DFT results

r²SCAN+rVV10 run on Mn2CuGe in P4/mmm, tetragonal, point defect H_i^{×}, 32-atom host supercell, chemical potentials taken from the elemental phases finished: formation enthalpy = -0.16 eV